Simulation summary

Formula	Case	Method	Result
[Zn(C₆H₁₅NO₃)(H₂O)₂]2+ in water	distorted octahedral, singlet, ligand bound by 3 alcohol OH and 1 amine N, protonated at coordinated alcohol O ×3; ligand, in any protonation state: triethanolamine	ωB97M-V/SMD//B3LYP-D4 with no outer waters	orbital energy of the HOMO -10.072 eV; lowest unoccupied molecular orbital (LUMO) energy (state may be diffuse) 0.339 eV; Gibbs energy of solvation in a continuum solvent -796.3 kJ/mol; dipole moment relative to the centre of mass 6.63 D
[Hf(C₄H₃O₆)(H₂O)₅]+ in water	dodecahedral, singlet, ligand bound by 1 alcohol O and 2 carboxyl O, protonated at alcohol O; ligand, in any protonation state: L-tartrate	ωB97M-V/SMD//B3LYP-D4 with no outer waters	orbital energy of the HOMO -9.761 eV; lowest unoccupied molecular orbital (LUMO) energy (state may be diffuse) 0.442 eV; Gibbs energy of solvation in a continuum solvent -579.0 kJ/mol; dipole moment relative to the centre of mass 31.72 D
uncharged aqueous species [Sc(SO₄)(OH)(H₂O)₅]	pentagonal bipyramidal, singlet, ligand bound by 1 sulfuryl O; ligand, in any protonation state: sulfate	ωB97M-V/SMD//B3LYP-D4 with no outer waters	orbital energy of the HOMO -9.977 eV; lowest unoccupied molecular orbital (LUMO) energy (state may be diffuse) 0.471 eV; Gibbs energy of solvation in a continuum solvent -346.5 kJ/mol; molecular dipole moment 28.78 D
[La(C₆H₅O₇)(OH)(H₂O)₅]− in water	square antiprismatic, singlet, ligand bound by 2 carboxyl O, protonated at alcohol O; ligand, in any protonation state: citrate	ωB97M-V/SMD//B3LYP-D4 with no outer waters	orbital energy of the HOMO -9.534 eV; lowest unoccupied molecular orbital (LUMO) energy (state may be diffuse) 0.514 eV; Gibbs energy of solvation in a continuum solvent -447.7 kJ/mol; dipole moment relative to the centre of mass 19.87 D
[Cu(C₅H₇O₂)₂]− in water	distorted trigonal planar, singlet, ligand bound by 1 C and 2 carbonyl O; ligand, in any protonation state: acetylacetonate	ωB97M-V/SMD//B3LYP-D4 with no outer waters	orbital energy of the HOMO -8.123 eV; lowest unoccupied molecular orbital (LUMO) energy (state may be diffuse) 0.908 eV; Gibbs energy of solvation in a continuum solvent -259.8 kJ/mol; dipole moment relative to the centre of mass 13.26 D
[Ce(C₄H₂O₄)(H₂O)₈]+ in water	capped square antiprismatic, doublet, ligand bound by 1 carboxyl O; ligand, in any protonation state: maleate	ωB97M-V/SMD//B3LYP-D4 with no outer waters	orbital energy of the HOMO -8.933 eV; lowest unoccupied molecular orbital (LUMO) energy (state may be diffuse) 0.314 eV; Gibbs energy of solvation in a continuum solvent -625.3 kJ/mol; dipole moment relative to the centre of mass 33.77 D
[Fe(C₂HO₄)(H₂O)₄]+ in water	octahedral, quintet, ligand bound by 2 carboxyl O, protonated at carboxyl O; ligand, in any protonation state: oxalate	ωB97M-V/SMD//B3LYP-D4 with no outer waters	orbital energy of the HOMO -8.840 eV; lowest unoccupied molecular orbital (LUMO) energy (state may be diffuse) 0.439 eV; Gibbs energy of solvation in a continuum solvent -398.2 kJ/mol; dipole moment relative to the centre of mass 17.70 D
aqueous [WO2(C3H4O3)(OH)(H2O)]⁻	distorted octahedral, singlet, ligand bound by 1 alcohol O and 1 carboxyl O; ligand, in any protonation state: L-lactate	ωB97M-V/SMD//B3LYP-D4 with no outer waters	orbital energy of the HOMO -9.836 eV; lowest unoccupied molecular orbital (LUMO) energy (state may be diffuse) 0.861 eV; Gibbs energy of solvation in a continuum solvent -323.3 kJ/mol; dipole moment relative to the centre of mass 8.86 D
[Ta(C₂O₄)₃(H₂O)₂]− in water	dodecahedral, singlet, ligand bound by 6 carboxyl O; ligand, in any protonation state: oxalate	ωB97M-V/SMD//B3LYP-D4 with no outer waters	orbital energy of the HOMO -10.353 eV; lowest unoccupied molecular orbital (LUMO) energy (state may be diffuse) -0.750 eV; Gibbs energy of solvation in a continuum solvent -374.9 kJ/mol; dipole moment relative to the centre of mass 21.37 D
[Ge(C₂H₄O₂)(OH)₃]− in water	trigonal bipyramidal, singlet, ligand bound by 2 alcohol O; ligand, in any protonation state: ethylene glycol	ωB97M-V/SMD//B3LYP-D4 with no outer waters	orbital energy of the HOMO -9.458 eV; lowest unoccupied molecular orbital (LUMO) energy (state may be diffuse) 0.829 eV; Gibbs energy of solvation in a continuum solvent -286.6 kJ/mol; dipole moment relative to the centre of mass 4.38 D
[Rh(NH₃)(H₂O)₅]³⁺ in aqueous solution	singlet octahedral complex	ωB97M-V/SMD//B3LYP-D4 with no outer waters	orbital energy of the HOMO -11.783 eV; lowest unoccupied molecular orbital (LUMO) energy (state may be diffuse) -0.661 eV; Gibbs energy of solvation in a continuum solvent -1978.5 kJ/mol; dipole moment relative to the centre of mass 1.37 D
aqueous [Ru(C₃H₂O₄)₂(OH)(H₂O)]²⁻ ion	octahedral, doublet, ligand bound by 4 carboxyl O; ligand, in any protonation state: malonate	ωB97M-V/SMD//B3LYP-D4 with no outer waters	orbital energy of the HOMO -8.349 eV; lowest unoccupied molecular orbital (LUMO) energy (state may be diffuse) 0.034 eV; Gibbs energy of solvation in a continuum solvent -761.9 kJ/mol; dipole moment relative to the centre of mass 7.25 D
aqueous [Ni(C10H13N2O8)]⁻	distorted octahedral, triplet, ligand bound by 2 amine N and 4 carboxyl O, protonated at carboxyl O; ligand, in any protonation state: ethylenediaminetetraacetate	ωB97M-V/SMD//B3LYP-D4 with no outer waters	orbital energy of the HOMO -8.965 eV; lowest unoccupied molecular orbital (LUMO) energy (state may be diffuse) 0.881 eV; Gibbs energy of solvation in a continuum solvent -378.4 kJ/mol; dipole moment relative to the centre of mass 19.85 D
[V(H₂PO₄)(OH)(H₂O)₄]+ in water	octahedral, triplet, ligand bound by 1 phosphoryl O, protonated at phosphoryl O ×2; ligand, in any protonation state: phosphate	ωB97M-V/SMD//B3LYP-D4 with no outer waters	orbital energy of the HOMO -9.627 eV; lowest unoccupied molecular orbital (LUMO) energy (state may be diffuse) 0.043 eV; Gibbs energy of solvation in a continuum solvent -360.3 kJ/mol; dipole moment relative to the centre of mass 9.30 D
[VO(C₂H₃O₂)(H₂O)₄]+ in water	distorted octahedral, doublet, ligand bound by 1 carboxyl O; ligand, in any protonation state: acetate	ωB97M-V/SMD//B3LYP-D4 with no outer waters	orbital energy of the HOMO -10.261 eV; lowest unoccupied molecular orbital (LUMO) energy (state may be diffuse) 0.153 eV; Gibbs energy of solvation in a continuum solvent -369.0 kJ/mol; dipole moment relative to the centre of mass 13.67 D
[Au(C₃H₃O₄)(H₂O)₃]2+ in water	square planar, singlet, ligand bound by 1 carboxyl O, protonated at carboxyl O; ligand, in any protonation state: malonate	ωB97M-V/SMD//B3LYP-D4 with no outer waters	orbital energy of the HOMO -11.250 eV; lowest unoccupied molecular orbital (LUMO) energy (state may be diffuse) -2.589 eV; Gibbs energy of solvation in a continuum solvent -970.2 kJ/mol; dipole moment relative to the centre of mass 8.86 D
aqueous [TeO₂(C₆H₄O₂)(OH)₂]²⁻ ion	octahedral, singlet, ligand bound by 2 phenolic O; ligand, in any protonation state: catecholate	ωB97M-V/SMD//B3LYP-D4 with no outer waters	orbital energy of the HOMO -7.759 eV; lowest unoccupied molecular orbital (LUMO) energy (state may be diffuse) 0.173 eV; Gibbs energy of solvation in a continuum solvent -860.9 kJ/mol; dipole moment relative to the centre of mass 13.37 D
uncharged aqueous species [Hf(C₆H₁₂NO₃)(OH)(H₂O)₂]	capped octahedral, singlet, ligand bound by 3 alcohol O and 1 amine N; ligand, in any protonation state: triethanolamine	ωB97M-V/SMD//B3LYP-D4 with no outer waters	orbital energy of the HOMO -9.443 eV; lowest unoccupied molecular orbital (LUMO) energy (state may be diffuse) 0.699 eV; Gibbs energy of solvation in a continuum solvent -131.4 kJ/mol; molecular dipole moment 6.41 D